Calculated properties

At the DFT-PBEsol level, polar orthorhombic (Pca21) HfO2 with La on 6.25% of the cation sites and compensating vacancies on 1.56% of the O sites ((111) layer under equibiaxial strain of +3%, one Hf30La2O63 special quasi-random cell, domain-wall-free switching through Pbcm with oxygen displaced across the cation layers) (remark: the same calculation in r2SCAN+rVV10 missed its lab check; real films switch at far lower fields) shows a forward intrinsic coercive field (maximum-slope estimate from the switching path) of 19.7 MV/cm and an Ec (intrinsic, max. path slope, backward) of 18.7 MV/cm.
At the DFT-PBEsol level, Pca2₁ Hf0.5Zr0.5O2 with La on 6.25% and Ta on 6.25% of the cation sites ((001) thin film, in-plane biaxial strain 0%, one Hf14Zr14La2Ta2O64 quasirandom supercell, homogeneous ferroelectric switching with the path passing through the tetragonal polymorph) (remark: the same calculation in r2SCAN+rVV10 missed its lab check; probably an upper bound; real films switch at far lower fields) shows a forward intrinsic coercive field (maximum-slope estimate from the switching path) of 10.1 MV/cm and an Ec (intrinsic, max. path slope, backward) of 10.1 MV/cm.